{"formula": "CoCrFe6", "sg": "I4/mmm", "xc": "PBEsol", "remark": "doubtful", "min. optical phonon freq. at Γ (imag. as negative) [cm^-1]": 182.4}
{"formula": "Mo2SSe3", "sg": "Cm", "xc": "r2SCAN+D3(BJ)", "volume [Å3/atom]": 19.8}
{"formula": "AsLu2Te", "sg": "P-6m2", "xc": "HSE06", "remark": "doubtful: it includes the strain energy of another functional's geometry", "relative energy vs. P63/mmc ordering [meV/atom]": 115.2}
{"formula": "Cd2PbSb4Si", "sg": "I-42m", "xc": "PBEsol", "enthalpy of formation [eV atom⁻¹]": 0.12}
{"formula": "CdIrLi2", "sg": "I4/mmm", "xc": "r2SCAN", "remark": "doubtful", "density of states within about 0.2 eV of the Fermi energy [states/eV per atom]": 0.357, "mean carrier speed at the Fermi energy [10⁵ m/s]": 6.074}
{"formula": "CdI3", "sg": "C2", "case": "+0.8% biaxial strain in the (100) plane", "xc": "DD-r2SCANH", "calculated bandgap energy [eV]": 3.48}
{"formula": "MgS2Zn", "sg": "P-4m2", "xc": "HSE06", "remark": "without LO-TO splitting", "highest optical phonon frequency at Γ [cm^-1]": 349}
{"formula": "AuFe2Ta3", "sg": "P4/mmm", "case": "in the Zr3Fe2Au lattice", "xc": "PBEsol", "density of states within about 0.2 eV of the Fermi energy [states/eV per atom]": 0.936, "spin polarisation in the vicinity of the Fermi level [%]": 28.68, "maximum local spin moment [μ_B]": 1.245}
{"formula": "Ag4Cr", "sg": "P-1", "xc": "PBEsol+DMFT", "highest long-lived on-site d-electron moment in the paramagnetic (PM) phase [μ_B]": 4.512, "instantaneous d-shell moment (maximum over sites) [μ_B]": 4.570}
{"formula": "In4HgTe3", "sg": "Fmmm", "xc": "PET-OMat-S (machine-learned potential)", "volume [Å3/atom]": 31.2}
{"formula": "AlAs2In3Sb2", "sg": "P-4m2", "xc": "B3PW91", "calculated bandgap energy [eV]": 0.78}
{"formula": "Cs2K2Mg4Sb3As", "sg": "I4mm", "xc": "PET-OMAD-S (machine-learned potential)", "volume [Å3/atom]": 32.4}